Computed values

crystal	space group	case	theory	remark	result
gaseous Fe(CO)4(SMe2)⁺	-	cation of: tetracarbonyl(dimethyl sulfide)iron	ωB97M-V//ωB97X-D3(BJ)	-	ground-state spin multiplicity 2
AlRh	Pm-3m	randomly located nitrogen interstitial defects (N_i), concentration of 6.1 per 100 host sites	PBEsol	a cell changed shape, which a film might not allow; not fully relaxed	shortest distance from N to the nearest N 2.63 Å; shortest distance from N to the nearest Al 1.79 Å; shortest distance from N to the nearest Rh 2.01 Å; shortest distance from Al to the nearest Al 2.68 Å; shortest distance from Al to the nearest Rh 2.35 Å; shortest distance from Rh to the nearest Rh 2.67 Å